Within rVV10, a two-dimensional structure of Mo3S5Te (space group Cm) (2 layers thick) is found to have a cleavage energy of 0.49 J/m^2. Within HSE06, a V_P^{0} center in BaPd8P2 (space group C2/m) (33-site supercell) is found to have a mean density of states in a window of roughly ±0.4 eV centred on E_F of 0.348 states/eV per atom. Within r2SCAN, a Ta_Zr center in Zr2Ti3VC6 (space group P4/mmm) (sublattice concentration 1/8) is found to have an a of 3.148 angstrom, a lattice parameter c of 13.22 angstrom, an average distance from the impurity site to the 6 nearest atoms of 2.198 angstrom and a relative variation of the volume per atom of -0.844 %. A Si_Al center in Cu9GaAl2 (space group P4/mmm) (sublattice concentration 1/8) was studied in r2SCAN, where its mean density of states in a window of roughly ±0.4 eV centred on E_F equals 0.277 states/eV per atom. Within HSE06, TlInF3 (space group C2/m) is found to have a theoretical minimum direct band gap of 3.679 eV and a harmonic mean of the directional hole effective masses of 1.671 mₑ. Within r2SCAN, a V_Pt^{0} center (7-fold site) in Nb4Pt5Ge5 (space group C2) (28 atoms per supercell, pure elements as reference) is found to have a formation enthalpy of 2.83 eV. A two-dimensional structure of GaAlSe3 was studied in rMS-RPBEl, where its ionization potential equals 6.13 eV. Within HSE06, the (11-20) surface of Al4PAsSb2 (space group P3m1) (6.2 Å film) is found to have a mean nearest-neighbor separation of 2.475 angstrom, a slab thickness between the outermost nuclei of 4.906 angstrom and a minimum distance between any two atoms of 2.299 angstrom. Within r2SCAN+D3(BJ), ZrClBr2 (space group Cmcm) is found to have a ΔH_f of -1.89 eV per atom. A V_Ge^{0} center (site 1 of 7) in SnGe13 (space group Imm2) (Ge-rich environment, 28 atoms per supercell) was studied in r2SCAN, where its formation enthalpy equals 2.01 eV. Within r2SCAN, a V_H^{0} center in K2CdAsH (space group P2_1/m) (30-site supercell) is found to have a total spin magnetic moment of the cell of 1 μ_B. In4Al2P3As3 (space group R3) was studied in r2SCAN, where its atomic volume equals 25.1 Å3/atom. A V_Ag^{0} center in La3RhAg2In3 (space group P31m) (27 atoms per supercell, pure elements as reference) was studied in r2SCAN+SOC (remark: doubtful: it includes the strain energy of another functional's geometry), where its formation enthalpy equals 0.86 eV. A two-dimensional structure of ScPS4 was studied in HSEsol, where its CBM depth below vacuum equals 4.23 eV. Within HSE06, a LaScC(010) slab (space group Pmmn) (4.6 Å slab) (remark: doubtful: it includes the strain energy of another functional's geometry) is found to have an E_surf of 0.93 J/m^2. Within HISS, a Ti13Ni2(010) slab (space group P-1) (12.8 Å slab) (remark: doubtful: it includes the strain energy of another functional's geometry) is found to have an E_surf of 2.37 J/m^2.